DFT results

| Crystal | Space group | System | Theory | Remark | Surface energy σ [J/m^2] |
|---|---|---|---|---|---|
| In₄NP₂As(010) | Cm | 4.0 Å film | PET-MAD-S 1.6 (machine-learned potential) | - | 0.5 |
| PbTe₃ (lead telluride) | P4/nmm | (100)-oriented surface, 11.2 Å film | HSE06 hybrid DFT | doubtful: it includes the strain energy of another functional's geometry | 0.2 |
| Au₂Rb₂SeTe(010) | Amm2 | 14.0 Å film | r2SCAN meta-GGA | doubtful: the cells may differ in a second way, such as a distortion that only some of them made, so their differences needn't come from the stated change | 0.2 |
| Mo₂Ru₃Ni intermetallic | P6̄m2 | (112̄0)-oriented surface, 6.8 Å film | MACE-MPA-0 (machine-learned potential) | - | 2.7 |
| Hf4VN4 | I4/m | (110) surface, 4.9 Å film | r2SCAN+SOC | doubtful: it includes the strain energy of another functional's geometry | 2.9 |
| NpPt | Cmcm | (010) surface, 20.6 Å film | DFT-LDA | - | 1.4 |
| La₄YSe₅ (lanthanum yttrium selenide) | I4/m | (001)-oriented surface, 6.0 Å film | SevenNet-l3i5 (machine-learned potential) | - | 0.4 |
| ZnSiO₃(112̄0) | R3m | 9.4 Å film | r2SCAN meta-GGA | - | -0.1 |